Simulation summary

Calculations on an orthorhombic FeB(001)/hexagonal V2AlC(0001) stack with r2SCAN+rVV10 yield a work of separation of 5.43 J/m², a shortest distance across of 2.12 Å and a contact potential of -0.21 eV.

Calculations on a cubic Cu3TaSe4(100)/tetragonal SrO2(001) stack with r2SCAN+rVV10 yield a work of separation of 0.37 J/m².

Calculations on a hexagonal C(0001)/tetragonal TaAs(001) stack with r2SCAN+rVV10 yield a work of separation of 0.39 J/m², a shortest distance across of 3.40 Å and a contact potential of -0.08 eV.

With r2SCAN+rVV10, we obtain for a monoclinic TaSb2(001)/rhombohedral B(10-11) stack (remark: this method failed a lab check: work of separation) a work of separation of 3.25 J/m².

Calculations on a sulvanite-type Cu3VSe4(100)/stannite Ag2ZnSnS4(001) stack with r2SCAN+rVV10 yield a work of separation of 0.75 J/m² and an interface dipole of 0.55 eV.

Calculations on Bi(0001) on Si3N4(10−10) (α-silicon nitride structure) with r2SCAN+rVV10 (remark: this method failed its lab check) yield a work of separation of 0.44 J/m² and a work of adhesion (at most twice the metal's surface energy) of 0.44 J/m².

Calculations on a bcc Li(110)/trigonal SiO2(01-11) stack with r2SCAN+rVV10 (remark: this method failed a lab check: work of separation) yield a work of separation of 1.89 J/m².

With r2SCAN+rVV10, we obtain for P-4m2 AlGaAs2(001) [zincblende (100)] on Fm-3m NdN(100) a work of separation of 1.49 J/m².